Simulation summary

ScCuO [No. 147]
functional: r2SCAN
formation energy per atom: -2.11 eV atom⁻¹

Ge5C2F2 [P1]
functional: r²SCAN+rVV10
formation energy per atom: -0.65 eV atom⁻¹

Zr3N2 [R-3c]
functional: r2SCAN
formation energy per atom: -1.58 eV atom⁻¹

rutile MnF2 [P42/mnm]
functional: r2SCAN
formation energy per atom: -2.89 eV atom⁻¹
experiment: formation enthalpy -190 kcal/mol (298 K)

Bi5Ni2ScY2 [No. 122]
functional: r²SCAN+rVV10
formation energy per atom: -0.42 eV atom⁻¹

TiAl2BeO6 [No. 62]
functional: r²SCAN+U
formation energy per atom: -3.32 eV atom⁻¹

Al2ZnSiO6 [No. 63]
functional: r2SCAN
formation energy per atom: -2.90 eV atom⁻¹

Fe2MoO4 (molybdenum ferrite) [No. 12]
functional: r²SCAN+U
formation energy per atom: -1.73 eV atom⁻¹

NiGe3 [No. 164]
functional: r2SCAN
formation energy per atom: -0.07 eV atom⁻¹

TaInN [No. 36]
functional: r2SCAN
formation energy per atom: -0.86 eV atom⁻¹

Na2Mg6C7O21 [No. 165]
functional: HSE06
formation energy per atom: -2.06 eV atom⁻¹

Sb4Se5S [P21/c]
functional: r²SCAN+rVV10
formation energy per atom: -0.29 eV atom⁻¹

PtSi2P4 [P-3]
functional: r²SCAN+rVV10
formation energy per atom: -0.40 eV atom⁻¹

NbRuIn2Sn3 [Pmm2]
functional: r2SCAN
formation energy per atom: -0.07 eV atom⁻¹

GeIr2O7 [P21/c]
functional: r²SCAN+rVV10
formation energy per atom: -1.10 eV atom⁻¹

Ru7Si8 [No. 1]
functional: r2SCAN
formation energy per atom: -0.58 eV atom⁻¹

LaThCo4B4 [P4/mmm]
functional: r2SCAN
formation energy per atom: -0.46 eV atom⁻¹

Nb3YC3 [No. 8]
functional: PBEsol
formation energy per atom: -0.60 eV atom⁻¹

Ag2AlO4B [No. 147]
functional: r2SCAN
formation energy per atom: -1.86 eV atom⁻¹

Li2Nb3O3 [Amm2]
functional: r2SCAN
formation energy per atom: -1.92 eV atom⁻¹

Rh2AlFeO6 [No. 187]
functional: r²SCAN+U
formation energy per atom: -1.76 eV atom⁻¹

GaTi5BaN2 [No. 63]
functional: r2SCAN
formation energy per atom: -1.04 eV atom⁻¹

YGaO3 [I41/a], no spin
functional: r2SCAN
formation energy per atom: -3.02 eV atom⁻¹

TaGaCoS5 [No. 12]
functional: r²SCAN+rVV10
formation energy per atom: -0.76 eV atom⁻¹

NiSb3O6 [No. 2]
functional: r²SCAN+U+rVV10
formation energy per atom: -1.41 eV atom⁻¹

BiMg3O5 [Pnnm]
functional: r²SCAN+rVV10
formation energy per atom: -2.35 eV atom⁻¹

VFe3O6 [No. 73]
functional: r²SCAN+U
formation energy per atom: -1.88 eV atom⁻¹

PtMgSc3P5 [No. 156]
functional: r²SCAN+rVV10
formation energy per atom: -1.23 eV atom⁻¹

Nb4RuBa3LiO15 [No. 26]
functional: r2SCAN
formation energy per atom: -2.85 eV atom⁻¹

Sr2YBiSe5 [C2/m]
functional: r2SCAN
formation energy per atom: -1.78 eV atom⁻¹

BeV2O6 [C2]
functional: HSE06
formation energy per atom: -2.50 eV atom⁻¹

Cs5Ag5ZnAs4 [P21/m]
functional: r²SCAN+rVV10
formation energy per atom: -0.40 eV atom⁻¹